Computed values

Q: What does r2SCAN+U shifted to the HSE06 gap give for Ba2VF8 [C2/m]?
A: The lowest photon energy with direct absorption coefficient α_dir ≥ 1 μm⁻¹ is 5.56 eV, the theoretical optical absorption onset relative to Eg is 2.30 eV, the lowest photon energy with direct absorption coefficient α_dir ≥ 10 μm⁻¹ is 6.23 eV, the α at 589 nm (direct transitions only) is 0.00 per μm and the η_max of an ideal 0.5 μm thick solar cell (direct transitions only) is 0.1 %.

Task: estimate the r2SCAN+rVV10 shifted to the HSE06 gap result for trigonal CsGeAsCl6 [P312].
Answer: lowest photon energy with direct absorption coefficient α_dir ≥ 1 μm⁻¹ 4.00 eV, theoretical optical absorption onset relative to Eg 0.14 eV, lowest photon energy with direct absorption coefficient α_dir ≥ 10 μm⁻¹ 4.07 eV, α at 589 nm (direct transitions only) 0.00 per μm and η_max of an ideal 0.5 μm thick solar cell (direct transitions only) 0.0 %

Q: What does r2SCAN shifted to the HSE06 gap give for monoclinic TaYSr2O6 [P2_1/c]?
A: The lowest photon energy with direct absorption coefficient α_dir ≥ 1 μm⁻¹ is 5.70 eV, the theoretical optical absorption onset relative to Eg is 0.20 eV, the lowest photon energy with direct absorption coefficient α_dir ≥ 10 μm⁻¹ is 5.90 eV, the α at 589 nm (direct transitions only) is 0.00 per μm and the η_max of an ideal 0.5 μm thick solar cell (direct transitions only) is 0.0 %.

Q: What does r2SCAN shifted to the HSE06 gap give for monoclinic NaTmC2O6 [C2/c] (remark: 4f levels left out)?
A: The lowest photon energy with direct absorption coefficient α_dir ≥ 1 μm⁻¹ is 7.18 eV, the theoretical optical absorption onset relative to Eg is 0.99 eV, the lowest photon energy with direct absorption coefficient α_dir ≥ 10 μm⁻¹ is 7.88 eV, the α at 589 nm (direct transitions only) is 0.00 per μm and the η_max of an ideal 0.5 μm thick solar cell (direct transitions only) is 0.0 %.